[LAK + Landauer transport] Σ7 (321)[-111] symmetric tilt grain boundary in CsCl-type RhAl (remark: the same calculation in r2SCAN missed its lab check on pure metals' clean boundaries): Sharvin-corrected specific resistance = 3.33 fΩ m², mean probability of electron backscattering at the interface = 57.8 %, Landauer conductance divided by cross-sectional area = 0.1733 ×10¹⁵ S/m²
[PBEsol + Landauer transport] the Σ25 (430)[001] symmetric tilt grain boundary in CsCl-type IrAl (remark: the same calculation in r2SCAN missed its lab check on pure metals' clean boundaries; a lower structure may exist; may not be converged): Sharvin-corrected specific resistance = 4.24 fΩ m², mean probability of electron backscattering at the interface = 58.0 %, Landauer conductance divided by cross-sectional area = 0.1368 ×10¹⁵ S/m²
[r²SCAN + Landauer transport] Si-rich antiphase boundary on (0 0 1) with displacement vector 1/3[0 0 1] in C11b MoSi2 (remark: this method missed its lab check on pure metals' clean boundaries; sensitive to the cell, as the crystal has few channels): Sharvin-corrected specific resistance = 3.38 fΩ m², mean probability of electron backscattering at the interface = 28.8 %, Landauer conductance divided by cross-sectional area = 0.08515 ×10¹⁵ S/m²
[LAK + Landauer transport] the bcc W(110) / 3 O atoms per nm² / fcc Cu(111) junction, listed from the bottom up, matched at 14:18 surface cells, strained by up to 1.3%, each crystal's close-packed rows turned from the last one's by 6° (remark: the same calculation in r2SCAN missed its lab check on sharp joins of pure metals; an idealized interface): Sharvin-corrected specific resistance = 1.99 fΩ m², average electron reflection coefficient, incident from the bottom W = 54.7 %, average electron reflection coefficient, incident from the top Cu = 71.6 %, Landauer conductance divided by cross-sectional area = 0.3171 ×10¹⁵ S/m²
[r²SCAN + Landauer transport] bcc Mo(110) metal-to-metal contact with an interfacial layer of melt-quenched MoO₂, ca. 7 Å thick, mean of 3 small samples, listed from the bottom up, close-packed rows parallel (remark: this method missed its lab check on sharp joins of pure metals; a learned potential made the glass; the film has reacted with the leads): Sharvin-corrected specific resistance = 8.73 fΩ m²
[PBEsol + Landauer transport] bcc Mo(110) / one sheet of graphene / CsCl-type NiAl(110) junction, layers listed bottom up, coincidence at 19:26:12 surface cells, strain ≤ 2.5%, successive twists 5° then 8° between close-packed directions, zigzag direction for the 2D sheet (remark: the same calculation in r2SCAN missed its lab check on sharp joins of pure metals; an idealized interface): Sharvin-corrected specific resistance = 10.2 fΩ m², average electron reflection coefficient, incident from the bottom Mo = 92.3 %, mean interface reflection probability for electrons from the upper NiAl = 91.3 %, Landauer conductance divided by cross-sectional area = 0.09029 ×10¹⁵ S/m²
[LAK + Landauer transport] bcc Mo(110)/F/bcc Mo(110) junction with 12.5 F atoms per nm², stack given from the bottom upwards, close-packed rows aligned (remark: the same calculation in r2SCAN missed its lab check on sharp joins of pure metals; an idealized interface; a lower structure may exist): Sharvin-corrected specific resistance = 1.42 fΩ m², mean probability of electron backscattering at the interface = 61.3 %, Landauer conductance divided by cross-sectional area = 0.4318 ×10¹⁵ S/m²
[r²SCAN + Landauer transport] Al-terminated θ-CuAl2(110) / 4 atomic planes of hcp Ru(0001) / Al-terminated θ-CuAl2(110) junction, listed bottom to top, 1:3:1 surface-cell match, strain ≤ 3.1%, close-packed rows parallel (remark: this method missed its lab check on sharp joins of pure metals; an idealized interface; may not be converged): Sharvin-corrected specific resistance = 2.23 fΩ m², mean probability of electron backscattering at the interface = 66.6 %, Landauer conductance divided by cross-sectional area = 0.2990 ×10¹⁵ S/m²
[LAK + Landauer transport] Σ3 (11-1)/(-1-15)[1-10] asymmetric tilt grain boundary in L12 Al3Sc (remark: the same calculation in r2SCAN missed its lab check on pure metals' clean boundaries): Sharvin-corrected specific resistance = 2.18 fΩ m², 1 − T̄ for electrons incident from the (111̄) grain (T̄ = mean transmission probability) = 53.6 %, 1 − T̄ for electrons incident from the (1̄1̄5) grain (T̄ = mean transmission probability) = 56.3 %, Landauer conductance divided by cross-sectional area = 0.2523 ×10¹⁵ S/m²
[PBEsol + Landauer transport] the Σ39 (752)[-111] symmetric tilt grain boundary in bcc W (remark: the same calculation in r2SCAN missed its lab check): Sharvin-corrected specific resistance = 1.23 fΩ m², mean probability of electron backscattering at the interface = 52.9 %, Landauer conductance divided by cross-sectional area = 0.4291 ×10¹⁵ S/m²
[LAK + Landauer transport] (211) TB in NiSi (MnP structure) (remark: the same calculation in r2SCAN missed its lab check on pure metals' clean boundaries): Sharvin-corrected specific resistance = 1.55 fΩ m², mean probability of electron backscattering at the interface = 49.1 %, Landauer conductance divided by cross-sectional area = 0.3158 ×10¹⁵ S/m²
[LAK + Landauer transport] Si substituting for Co at the asymmetric 61.9° grain boundary (1 -5 5)/(-7 -1 1) (Σ17) in fluorite CoSi2, areal antisite concentration of 3.96 nm⁻², lowest-energy geometry obtained (remark: the same calculation in r2SCAN missed its lab check on pure metals' clean boundaries; may not be converged): Sharvin-corrected specific resistance = 2.34 fΩ m², 1 − T̄ for electrons incident from the (1 5̄ 5) grain (T̄ = mean transmission probability) = 65.2 %, 1 − T̄ for electrons incident from the (7̄ 1̄ 1) grain (T̄ = mean transmission probability) = 64.7 %, Landauer conductance divided by cross-sectional area = 0.2770 ×10¹⁵ S/m²
[r²SCAN + Landauer transport] the Σ19 (32-50) twin boundary in WC-type WC (remark: this method missed its lab check on pure metals' clean boundaries): Sharvin-corrected specific resistance = 10.6 fΩ m², mean probability of electron backscattering at the interface = 74.1 %, Landauer conductance divided by cross-sectional area = 0.06974 ×10¹⁵ S/m²
[r²SCAN + Landauer transport] fcc Cu(111) / L12 Al3Lu(111) junction, bottom layer named first, 16:3 surface-cell coincidence, residual strain ≤ 0.4%, close-packed rows at 30° to those of the preceding crystal (remark: this method missed its lab check on sharp joins of pure metals; an idealized interface): Sharvin-corrected specific resistance = 1.43 fΩ m², average electron reflection coefficient, incident from the bottom Cu = 68.1 %, mean interface reflection probability for electrons from the upper Al₃Lu = 33.6 %, Landauer conductance divided by cross-sectional area = 0.3562 ×10¹⁵ S/m²
[r²SCAN + Landauer transport] fcc-Cu(111)/I4/mmm-Al₄Ca(100) interface, bottom layer named first, 26:3 surface-cell coincidence, residual strain ≤ 2%, close-packed rows at 8° to those of the preceding crystal (remark: this method missed its lab check on sharp joins of pure metals; an idealized interface): Sharvin-corrected specific resistance = 2.42 fΩ m², average electron reflection coefficient, incident from the bottom Cu = 78.2 %, mean interface reflection probability for electrons from the upper Al₄Ca = 39.7 %, Landauer conductance divided by cross-sectional area = 0.2434 ×10¹⁵ S/m²
[PBEsol + SOC + Landauer transport] extrinsic stacking fault on (1 1 1) with displacement vector 1/6[1 1 -2] on each of two planes in fcc Au (remark: the same calculation in r2SCAN missed its lab check): Sharvin-corrected specific resistance = 0.0692 fΩ m², mean probability of electron backscattering at the interface = 5.48 %, Landauer conductance divided by cross-sectional area = 0.7920 ×10¹⁵ S/m²
[PBEsol + Landauer transport] Σ3 (55-1)/(117)[1-10] asymmetric tilt grain boundary in rock-salt TiC (remark: the same calculation in r2SCAN missed its lab check on pure metals' clean boundaries): Sharvin-corrected specific resistance = 19.0 fΩ m², 1 − T̄ for electrons incident from the (551̄) grain (T̄ = mean transmission probability) = 85.9 %, 1 − T̄ for electrons incident from the (117) grain (T̄ = mean transmission probability) = 85.4 %, Landauer conductance divided by cross-sectional area = 0.04507 ×10¹⁵ S/m²
[r²SCAN + Landauer transport] asymmetric (1̄ 1 5̄)/(2 1̄ 4) grain boundary of C54 TiSi₂ with 31° misorientation, a < b < c setting (remark: this method missed its lab check on pure metals' clean boundaries): Sharvin-corrected specific resistance = 2.08 fΩ m², 1 − T̄ for electrons incident from the (1̄ 1 5̄) grain (T̄ = mean transmission probability) = 53.6 %, 1 − T̄ for electrons incident from the (2 1̄ 4) grain (T̄ = mean transmission probability) = 56.4 %, Landauer conductance divided by cross-sectional area = 0.2646 ×10¹⁵ S/m²
[r²SCAN + Landauer transport] bcc-Ta ATGB Σ3 (332̄)/(1̄ 1̄ 14) (tilt axis [11̄0]) (remark: this method missed its lab check): Sharvin-corrected specific resistance = 0.526 fΩ m², 1 − T̄ for electrons incident from the (332̄) grain (T̄ = mean transmission probability) = 47.0 %, 1 − T̄ for electrons incident from the (1̄ 1̄ 14) grain (T̄ = mean transmission probability) = 48.7 %, Landauer conductance divided by cross-sectional area = 0.9093 ×10¹⁵ S/m²
[LAK + Landauer transport] the Σ31 (651)[-111] symmetric tilt grain boundary in fcc Al (remark: the same calculation in r2SCAN missed its lab check): Sharvin-corrected specific resistance = 0.332 fΩ m², mean probability of electron backscattering at the interface = 30.8 %, Landauer conductance divided by cross-sectional area = 0.9291 ×10¹⁵ S/m²
[r²SCAN + Landauer transport] fcc Ir(111) / Rh2Si-terminated MnP-type RhSi(101) junction, listed bottom to top, 12:3 surface-cell match, strain ≤ 1.8%, close-packed rows parallel (remark: this method missed its lab check on sharp joins of pure metals; an idealized interface; may not be converged; sensitive to the cell, as the crystal has few channels): Sharvin-corrected specific resistance = 5.78 fΩ m², average electron reflection coefficient, incident from the bottom Ir = 93.8 %, mean interface reflection probability for electrons from the upper RhSi = 40.8 %, Landauer conductance divided by cross-sectional area = 0.1163 ×10¹⁵ S/m²
[PBEsol + Landauer transport] (213̄3) TB in hcp-Os (remark: the same calculation in r2SCAN missed its lab check): Sharvin-corrected specific resistance = 0.893 fΩ m², mean probability of electron backscattering at the interface = 55.3 %, Landauer conductance divided by cross-sectional area = 0.6191 ×10¹⁵ S/m²
[PBEsol + Landauer transport] the C54 TiSi2(001) / about 10 Å of melt-quenched TiN / C54 TiSi2(001) junction, the lowest in energy of 3 small samples, listed from the bottom up, close-packed rows parallel, with a the shortest axis and c the longest (remark: the same calculation in r2SCAN missed its lab check on sharp joins of pure metals; a learned potential made the glass): Sharvin-corrected specific resistance = 5.73 fΩ m², mean probability of electron backscattering at the interface = 75.5 %, Landauer conductance divided by cross-sectional area = 0.1318 ×10¹⁵ S/m²
[PBEsol + Landauer transport] Σ65 (810)[001] symmetric tilt grain boundary in fcc Rh (remark: the same calculation in r2SCAN missed its lab check): Sharvin-corrected specific resistance = 0.237 fΩ m², mean probability of electron backscattering at the interface = 35.8 %, Landauer conductance divided by cross-sectional area = 1.514 ×10¹⁵ S/m²